Calculated properties

## HfAuZn4 [No. 191]
DFT (r2SCAN) results
density of states within about 0.4 eV of the Fermi energy: 0.339 states/eV per atom

## NiAl3 [No. 47], zinc replacing nickel (Zn(Ni)), 1 out of 8
optB88-vdW results
remark: doubtful: it includes the strain energy of another functional's geometry
energy of substitution: 1.0 eV

## Al2PAs [C2/m], Si substituting for P, 1 in 12
DFT (r2SCAN) results
density of states within about 0.4 eV of the Fermi energy: 0.215 states/eV per atom

## Ti2Ag(101) surface [No. 139], 5.6 Å thick film
DFT (LDA) results
vacuum work function: 3.3 eV

## HgZn2S2Se [P3m1], (11-20) surface, 9.9 Å film
hybrid DFT (HSE06) results
calculated Eg (direct): 2.278 eV

## Al2SiO5 [No. 58]
revPBE0 results
calculated max. energy gap near EF: 7.748 eV
calculated ε(lowest unoccupied) − ε(highest occupied): 7.748 eV
experiment: band gap 9.2 eV (andalusite, 300 K, normal-incidence specular reflectance)

## Ni6ZnSn [No. 187], cobalt replacing nickel (Co(Ni)) (site 2 of 2), 1 out of 18
DFT (r2SCAN) results
density of states within about 0.4 eV of the Fermi energy: 0.824 states/eV per atom
spin polarisation of the electronic states near the Fermi level: -43.81 %
largest local spin magnetic moment μ_spin: 1.826 μB

## A15 Mo3Sn
PET-OMat-S (machine-learned potential) results
average volume per atom: 17 Å^3/atom

## Zr4TiZn5 [P4/mmm], (101) surface, 12.7 Å film
HISS results
calculated energy gap: 0.0 eV

## SiSn [No. 44]
DFT (r2SCAN) results
unit-cell parameter a: 4.233 Å
b: 4.259 Å
c-axis lattice parameter: 30.12 Å

## La2Zn4Al3Si [No. 115]
DFT (r2SCAN) results
unit-cell parameter a: 4.315 Å
c-axis lattice parameter: 10.51 Å

## IrPd2Sn4, (10-11) film, about 11 Å thick (on the ordered crystal's own axes), with Ga for the outermost Sn
DFT (r2SCAN) results
density of states within about 0.2 eV of the Fermi energy: 0.360 states/eV per atom